Q: What does DFT (PBEsol) give for Sr2Zn2Br [No. 194]?
A: The resistivity of a square wire of width 8 nm at room temperature is 32.7 μΩ cm.